{"formula": "low-density non-crystalline InGaZnO4 (mass density 4.75 g/cm³)", "case": "O atom (neighbours Ga at 1.84 Å (which has 5 O), Ga at 1.87 Å (5 O), In at 2.09 Å (4 O)), quenched structure 7, no defects, broadening of 1 eV, energy axis shifted so the ZnO peak matches experiment", "xc": "r²SCAN with half a core hole", "remark": "such values missed their lab check; a learned potential made the glass", "leading-edge position of the O K-edge XAS at σ_abs = 0.25 Mb [eV]": 532.03, "centroid energy of the O K-edge absorption spectrum between 528 and 548 eV [eV]": 539.47, "E_peak (O K-edge XAS, peak 1 of 3) [eV]": 535.2, "O K-edge photoabsorption peak location (no. 2 of 3) [eV]": 539.8, "E_peak (O K-edge absorption, peak 3 of 3) [eV]": 544.9}
{"formula": "cubic (B1) Al0.75Sc0.25N with 2.08% cation-site Si and 2.08% anion-site C substitution", "case": "stress-free, Al35Sc12SiCN47 SQS supercell, one configuration", "xc": "r²SCAN+rVV10", "effective coordination number of N": 5.8, "mean bond length at N sites [Å]": 2.073, "effective coordination number of C": 5.6, "mean bond length at C sites [Å]": 2.066}
{"formula": "α-gallia", "sg": "R-3c, #167", "case": "Cu_{Ga} center, charge q = 0, 2S = 2, n_def = 1×10²⁰ cm⁻³, direction-averaged", "xc": "PBEsol (partly with r²SCAN force constants) + T-matrix and Boltzmann transport", "remark": "the same calculation in r2SCAN missed its lab check; leaves out scattering by the defect's spin or reorientation", "lattice thermal conductivity κL at 300 K in the mass-only approximation for defect scattering [W m-1 K-1]": 15.2, "phonon thermal conductivity at 300 K with defect-induced force-constant changes but no mass difference [W m-1 K-1]": 15.0}
{"formula": "fluorinated α-Al2O3 (0001) surface with an F coverage of 15.3 nm⁻²", "case": "reaction Al(OiPr)* + F* + iPrOH(g) → Al(OiPr)2* + HF(g) at a top Al atom (originally bonded to 3 O and 3 F), A = 1.37 nm² per surface cell", "xc": "HSE06-D3(BJ)//r²SCAN+rVV10", "remark": "not checked against measurements; a state may be metastable", "reaction energy of the ligand's uptake [eV]": 0.87}
{"formula": "amorphous In-Ga-Zn oxide (In:Ga:Zn = 3:1:2)", "case": "O atom (bonded to 3 Ga; 3.58 Å from the defect) at an O vacancy with one H 4.0 Å away (charge -1; as H on metal; the missing O was bonded to 2 In and 2 Zn; the metals nearest to the vacant site are In at 1.3 Å, In at 1.7 Å, In at 2.8 Å, Zn at 3.8 Å and Ga at 3.8 Å)", "xc": "r2SCAN meta-GGA", "remark": "not checked against measurements; a learned potential made the glass; metals trap two of the electrons, and in HSE06 such forms are almost never as stable as charge +1; without the cell's charged background, about 0.2 eV higher per unit of positive charge; with the core hole its sign may differ", "initial-state chemical shift of the O 1s binding energy from its mean in the defect-free film [eV]": 0.79, "O 1s binding energy shift without final-state effects, relative to the same atom in the absence of the defect [eV]": -0.03}
{"formula": "tantalum mononitride (TaN)", "sg": "Fm-3m, #225", "case": "freestanding (100) thin film (t = 1.76 nm), 8-layer slab at 300 K, current in the [001] direction", "xc": "RPBE on rescaled r²SCAN geometries", "remark": "not checked against measurements", "Sharvin conductance per unit width [G₀/nm]": 22.7, "Sharvin conductance per unit area [×10¹⁵ S/m²]": 0.991, "bulk-normalized ballistic conductance per area": 0.682, "conductivity normalised by its bulk value at the same constant τ": 0.527}
{"formula": "near-interfacial V_O in an amorphous Al2O3/SiO2 bilayer, both layers amorphous", "case": "0.9 Å into the amorphous SiO2 from interface 1, total charge 0, reaction: Si-Si + H2O → Si-OH + H-Si", "xc": "RPBE", "remark": "one path at one site in one model; an end point may not be fully relaxed; more than one step, with one saddle converged; not checked against measurements", "activation energy of the forward reaction [eV]": 1.99}
{"formula": "the reaction RuCl(CO)* → Ru(CO)* + Cl* on Al/Ru-terminated RuAl(110)", "xc": "harmonic transition-state theory on r²SCAN+rVV10//rev-vdW-DF2", "remark": "the same calculation in rev-vdW-DF2 missed its lab check on barriers; the slab's lower magnetic state isn't used", "log10(kf/s⁻¹) at 200 °C": 6.5, "log10(kf/s⁻¹) at 300 °C": 7.7, "log10(kf/s⁻¹) at 400 °C": 8.5, "common logarithm of the rate constant of the back reaction in s⁻¹ per site, at 300 °C and unit coverages": 11.7}
{"formula": "gas-phase protolysis MoCp2Cl2 + N2H4 → Mo(NH2NH)CpCl2 + CpH", "xc": "PW6B95-D3(BJ)//ωB97X-D3(BJ)", "remark": "the same calculation in ωB97M-V missed its lab check on activation energies; a far lower saddle may exist", "ΔHTS (T = 298 K, triplet, step 2/2, rel. to separated reactants) [kJ/mol]": 92.3}
{"formula": "clean Si0.5Ge0.5(001)-(2×1) strained to Si (−2.0%)", "case": "reaction Se (adatom) + Si (top layer) → Se (top layer) + Si (adatom) (an adatom's exchange into the top layer), lateral cell area of 2.36 nm²", "xc": "r²SCAN+rVV10", "remark": "not checked against measurements; one random arrangement of the alloy", "forward activation energy [eV]": 1.74, "Ea,rev [eV]": 1.33}
{"formula": "a-Ga-Zn-O (cation ratio Ga:Zn = 1:1)", "case": "O atom (bonded to 1 Ga and 3 Zn; 3.16 Å from the defect) at interstitial H (charge +1; as a hydroxyl; nearest metals Zn at 2.5 Å, Ga at 2.5 Å, Ga at 2.5 Å, Ga at 2.6 Å and Zn at 2.8 Å)", "xc": "r2SCAN meta-GGA", "remark": "not checked against measurements; a learned potential made the glass; includes a lasting rearrangement of the glass; without the cell's charged background, about 0.2 eV higher per unit of positive charge; with the core hole its sign may differ", "initial-state chemical shift of the O 1s binding energy from its mean in the defect-free film [eV]": 0.03, "O 1s binding energy shift without final-state effects, relative to the same atom in the absence of the defect [eV]": -0.18}
{"formula": "overall reaction RuO4(g) + (4/3) SiH4(g) → Ru(s) + (4/3) SiO(g) + (8/3) H2O(g)", "xc": "RPBE//rev-vdW-DF2", "remark": "this method missed its lab check, putting depositions too far uphill", "reaction energy (electronic) [eV]": -4.17, "free energy of reaction, ΔGr, at 200 °C and a partial pressure of 1 bar for each gas [eV]": -5.08, "free energy of reaction, ΔGr, at 300 °C and a partial pressure of 1 bar for each gas [eV]": -5.35, "free energy of reaction, ΔGr, at 400 °C and a partial pressure of 1 bar for each gas [eV]": -5.61}